Calculated properties

* monoclinic HfO2 (P21/c), Sn on Hf's site next to Y on Hf's site, charge +1, spin 1, about C1 symmetry, nucleus: Sn with 6 O at 2.00 to 2.13 Å, part of the defect, 4.52 Å from the atom with the most spin: PBEsol on HSE06 geometries (remark: the isotropic part lacks core polarization) isotropic component of the tin-119 hyperfine tensor 46.7 MHz, A_dip(¹¹⁹Sn) (A∥ = A_iso + 2A_dip) 1.48 MHz
* rutile stannic oxide (P4₂/mnm, tetragonal), nearest-neighbor In_Sn–Nb_Sn pair, charge +1, spin 1/2, about Cs symmetry, nucleus: Sn with 6 O at 2.06 to 2.08 Å, 3.7 Å from the atom with the most spin: r²SCAN on HSE06 geometries (remark: the isotropic part lacks core polarization) isotropic component of the tin-119 hyperfine tensor 24.6 MHz, A_dip(¹¹⁹Sn) (A∥ = A_iso + 2A_dip) -0.39 MHz
* diamond cubic Si (Fd-3m), Se on Si's site next to Sn on Si's site, charge +1, spin 1/2, about C3v symmetry, nucleus: Sn with 3 Si at 2.52 Å and 1 Se at 2.71 Å, part of the defect, 4.15 Å from the atom with the most spin: HSE (remark: probably depends on the cell's size; the isotropic part lacks core polarization) isotropic component of the tin-119 hyperfine tensor -2.43 MHz, A_dip(¹¹⁹Sn) (A∥ = A_iso + 2A_dip) -49.2 MHz